PBEsol on rescaled r²SCAN geometries (VASP) gives Bi on Ge's site at the extrinsic stacking fault on (111) in Ge in Fd-3m (charge +1) (remark: not checked against measurements) a segregation energy (on the site nearest the fault plane, negative if bound) of -0.012 eV and a segregation energy (on the lowest site near the fault, negative if bound) of -0.069 eV.

HSE06 on r²SCAN geometries (VASP) predicts that silicon on a gallium site at a coherent twin boundary (CTB) on (111) in cubic GaP in F-43m (ortho-twin, in the +1 charge state) (remark: not checked against measurements; uncertain by about 0.005 eV from the potential step across the fault) has a segregation energy (on the site nearest the fault plane, negative if bound, from the side of the polar fault on which the guest's energy is lower) of 0.017 eV and a segregation energy (on the lowest site near the fault, negative if bound, from the side of the polar fault on which the guest's energy is lower) of -0.012 eV.

r²SCAN (VASP) predicts that Te_Si at the ESF on the (111) plane in cubic Si in Fd-3m (defect charge of 0) (remark: not checked against measurements) has a segregation energy (on the site nearest the fault plane, negative if bound) of -0.046 eV, a segregation energy (on the lowest site near the fault, negative if bound) of -0.092 eV and a change in the fault energy per 1% of sites (estimated for a dilute random solution) of 0.9 mJ/m².

r²SCAN predicts that the N vacancy at the I1 stacking fault on (0001) in AlN in P63mc (charge +1) (remark: not checked against measurements) has a segregation energy (on the site nearest the fault plane, negative if bound, from the side of the polar fault on which the guest's energy is lower) of 0.172 eV and a segregation energy (on the lowest site near the fault, negative if bound, from the side of the polar fault on which the guest's energy is lower) of 0.003 eV.

HSE06 on r²SCAN geometries gives Zr on In's site at the inversion domain boundary of the type IDB* on (10-10) in InN in P63mc (charge +1) (remark: not checked against measurements) a segregation energy (on the site nearest the fault plane, negative if bound) of -0.004 eV and a segregation energy (on the lowest site near the fault, negative if bound) of -0.128 eV.

HSE06 on r²SCAN geometries gives N on As's site at the coherent twin boundary on (111) in InAs in F-43m (a rotation twin, charge 0) (remark: not checked against measurements) a segregation energy (on the site nearest the fault plane, negative if bound) of -0.014 eV.

RPBE on r²SCAN geometries predicts that Mo on Au's site at the top of the slip by 1/6[11-2] on (111) in Au in Fm-3m (remark: not checked against measurements) has a segregation energy (on the site nearest the fault plane, negative if bound) of 0.099 eV and a segregation energy (on the lowest site near the fault, negative if bound) of 0.006 eV.

HSE06 on r²SCAN geometries (VASP) predicts that Sn substituting for P at an intrinsic stacking fault (ISF) on (111) in cubic AlP in F-43m (defect charge of -1) (remark: not checked against measurements; uncertain by about 0.005 eV from the potential step across the fault) has a segregation energy (on the site nearest the fault plane, negative if bound, from the side of the polar fault on which the guest's energy is lower) of -0.013 eV and a segregation energy (on the lowest site near the fault, negative if bound, from the side of the polar fault on which the guest's energy is lower) of -0.018 eV.

RPBE on r²SCAN geometries gives Pb on Ru's site at the top of the slip by 1/3[-12-10] on (10-10) in Ru in P63/mmc (remark: not checked against measurements) a segregation energy (on the site nearest the fault plane, negative if bound) of -0.916 eV.

RPBE on rescaled rev-vdW-DF2 geometries gives antimony replacing one silicon atom in the topmost atomic plane of the cobalt/silicon-terminated (100) surface of CoSi (remark: the same calculation in rev-vdW-DF2 missed its lab check on pure metals) a segregation energy (from the like site 4.4 Å deep, negative if this site is favored) of -2.73 eV.

PBEsol on r²SCAN geometries gives the Se vacancy at the (111) coherent twin boundary in cubic ZnSe in F-43m (ortho-twin, in the 0 charge state) (remark: not checked against measurements) a segregation energy (on the site nearest the fault plane, negative if bound) of -0.010 eV and a segregation energy (on the lowest site near the fault, negative if bound) of -0.064 eV.

r²SCAN gives iridium on a molybdenum site at a coherent twin boundary (CTB) on (112) in cubic Mo in Im-3m (remark: not checked against measurements) a segregation energy (on the site nearest the fault plane, negative if bound) of -0.582 eV and a segregation energy (on the lowest site near the fault, negative if bound) of -0.589 eV.

PBEsol on r²SCAN geometries predicts that P on Rh's site at the coherent twin boundary on (111) in Rh in Fm-3m (remark: not checked against measurements; a lower structure may be missing) has a segregation energy (on the site nearest the fault plane, negative if bound) of -0.078 eV and a segregation energy (on the lowest site near the fault, negative if bound) of -0.049 eV.

PBEsol on r²SCAN geometries gives Ge on C's site at the antiphase boundary on (110) in SiC in F-43m (after sliding sideways from the ideal structure, charge 0) (remark: not checked against measurements; the reference site may not be converged) a segregation energy (on the site nearest the fault plane, negative if bound) of -2.076 eV.

RPBE on r²SCAN geometries predicts that Si_Cu at the ESF on the (111) plane in cubic Cu in Fm-3m (remark: not checked against measurements) has a segregation energy (on the site nearest the fault plane, negative if bound) of -0.062 eV.

RPBE on r²SCAN geometries predicts that iridium on the niobium sublattice at the γ$_{us}$ configuration for (110) slip by 1/2[1-11] in cubic Nb in Im-3m (remark: not checked against measurements) has a segregation energy (on the site nearest the fault plane, negative if bound) of 0.292 eV and a segregation energy (on the lowest site near the fault, negative if bound) of 0.026 eV.

rev-vdW-DF2 gives Mg replacing one Ni atom in the topmost atomic layer of the Ni-terminated (100) surface of δ-Ni$_2$Si (cell edges b₀ < a₀ < c₀) (remark: this method missed its lab check on pure metals; run without spin, though it may be magnetic) a segregation energy (from the like site 4.4 Å deep, negative if this site is favored) of -1.45 eV.

RPBE on r²SCAN geometries predicts that interstitial carbon atom at an I₂-type stacking fault on (0001) in hexagonal Os in P6$_3$/mmc (remark: not checked against measurements) has a segregation energy (on the lowest site in the fault, negative if bound) of -1.827 eV.

r²SCAN+rVV10 on rescaled rev-vdW-DF2 geometries gives Ge_Ta defect at a depth of 0.6 Å in N-terminated ε-TaN(10-11) (structural relaxation displaces germanium from the site) (remark: the same calculation in rev-vdW-DF2 missed its lab check on pure metals; reference state: metastable, as a structure with a displaced host atom lies lower) a segregation energy (from the like site 3.7 Å deep, negative if this site is favored) of -4.28 eV.

r²SCAN (VASP) predicts that Be substituting for Ga at an intrinsic stacking fault (ISF) on (111) in cubic GaAs in F-43m (defect charge of -1) (remark: not checked against measurements; uncertain by about 0.005 eV from the potential step across the fault) has a segregation energy (on the site nearest the fault plane, negative if bound, from the side of the polar fault on which the guest's energy is lower) of 0.043 eV and a segregation energy (on the lowest site near the fault, negative if bound, from the side of the polar fault on which the guest's energy is lower) of 0.017 eV.

BEEF-vdW on rescaled rev-vdW-DF2 geometries predicts that Ta in place of one Si atom 2.7 Å below the Si-terminated IrSi(011) surface (axes b < a < c) (remark: the same calculation in rev-vdW-DF2 missed its lab check on pure metals; a whole plane shifted sideways, so it may depend on the slab's size; reference state: a whole plane shifted sideways, so it may depend on the slab's size) has a segregation energy (from the like site 4.5 Å deep, negative if this site is favored) of -0.47 eV.

PBEsol on r²SCAN geometries gives Mg substituting for Ga at an intrinsic stacking fault (ISF) on (111) in cubic GaN in F-43m (defect charge of -1) (remark: not checked against measurements) a segregation energy (on the site nearest the fault plane, negative if bound, from the side of the polar fault on which the guest's energy is lower) of 0.047 eV and a segregation energy (on the lowest site near the fault, negative if bound, from the side of the polar fault on which the guest's energy is lower) of -0.005 eV.

r²SCAN (VASP) predicts that P substituting for Sb at an intrinsic stacking fault (ISF) on (111) in cubic InSb in F-43m (defect charge of 0) (remark: not checked against measurements) has a segregation energy (on the site nearest the fault plane, negative if bound) of 0.015 eV and a segregation energy (on the lowest site near the fault, negative if bound) of 0.009 eV.

RPBE on r²SCAN geometries predicts that platinum on the iridium sublattice at the γ$_{us}$ configuration for (111) slip by 1/6[11-2] in cubic Ir in Fm-3m (remark: not checked against measurements) has a segregation energy (on the site nearest the fault plane, negative if bound) of -0.156 eV.